First-principles data

## Mn7F16 (manganese fluoride) [C2/m, monoclinic]
r2SCAN+U results
ΔH_f: -2.88 eV/atom

## NaLaSe2 (sodium lanthanum selenide) [R-3m, rhombohedral]
r2SCAN results
ΔH_f: -2.03 eV/atom

## Ni3As2 [Pm], no spin
r2SCAN results
ΔH_f: -0.18 eV/atom

## Cs2ZnSnTe4 [I-42m]
HSE06 results
ΔH_f: -0.77 eV/atom

## RuO2 (ruthenia) [P4_2/mnm, tetragonal]
r2SCAN results
ΔH_f: -1.19 eV/atom
experimental value: formation enthalpy -305 kJ/mol, or -1.054 eV/atom

## Ba3SrZn2W2O12 [R3m]
HSE06 results
ΔH_f: -2.50 eV/atom

## chalcopyrite LiGaTe2 [I-42d]
r2SCAN results
ΔH_f: -0.74 eV/atom

## Ta-W compound Ta11W5 [Pm, monoclinic]
r2SCAN+rVV10 results
ΔH_f: -0.04 eV/atom

## zircon-type samarium chromate(V)
r2SCAN results
ΔH_f: -2.82 eV/atom

## Mn-Ir-Al compound MnIr2Al4 [R-3m, rhombohedral]
r2SCAN results
ΔH_f: -0.85 eV/atom

## MgOsO4 [Cmmm]
r2SCAN results
ΔH_f: -1.73 eV/atom

## SrZnOS [P63mc]
r2SCAN results
ΔH_f: -2.05 eV/atom